Calculated properties

Crystal; Symmetry; System; Theory; Result
Y2NbC2; P-3m1; -; vdW-DF3-opt2; mean atomic volume 17 A^3/atom
orthorhombic SiC2; No. 55; -; r2SCAN+rVV10; mean atomic volume 10 A^3/atom
tetragonal Na2BaS4; No. 140; -; r2SCAN+rVV10; computed Kane energy at the minimum direct band gap 0.08 eV
ZnSnP2O7; P-1; -; Boltzmann equation in r2SCAN; "off-diagonal share of the lattice thermal conductivity at 300 K from r2SCAN Boltzmann transport 22.01 %; κL,max/κL,min (r2SCAN, 300 K) 2; lowest directional κL at 300 K (r2SCAN) 1.07 W/m·K; mean relative phonon linewidth at 300 K (r2SCAN) 3.8 %; r2SCAN BTE lattice thermal conductivity at 300 K, averaged over x, y and z 1.48 W/m·K"
monoclinic SrAcGaTiO6; No. 11; (012) surface; r2SCAN; γ_surf 1.3 J/m^2
orthorhombic CsGaSb4; No. 62; -; r2SCAN; magnetic moment per atom 0.0 μB/atom
orthorhombic PdO2; No. 58; -; PBEsol, with the gap widened to HSE06's; "high-frequency dielectric constant with the band gap corrected to the HSE06 value 16.2; static relative permittivity εr with the bandgap opened to match HSE06 17.4"
orthorhombic NiPtS2; No. 53; (211) surface, ISPIN = 1; r2SCAN; γ_surf 1.0 J/m^2
L21 ScCu2Al; -; -; r2SCAN; K0 119 GPa
monoclinic Li3Sr3La5O12; No. 6; -; HSE06; "ε∞ 3.90; lowest Γ-point optical vibrational wavenumber 38 cm^-1; highest zone-centre vibrational frequency including the LO shift 614 cm^-1"
Ba3MgTe2S3; P63/m; -; HSEsol; magnetic moment per atom 0.0 μB/atom
monoclinic PbSn2GeTe4; No. 8; temperature: 300; Boltzmann equation in r2SCAN+rVV10; "r2SCAN BTE lattice thermal conductivity at 300 K, averaged over x, y and z 0.99 W/m·K; lowest directional κL at 300 K (r2SCAN, phonon BTE) 0.79 W/m·K; lattice thermal conductivity anisotropy ratio κ_max/κ_min at 300 K (BTE, r2SCAN) 1.49; mean ratio of phonon line width to phonon frequency at 300 K (DFT-BTE, r2SCAN) 3.62 %; off-diagonal share of the lattice thermal conductivity at 300 K from r2SCAN Boltzmann transport 21.58 %"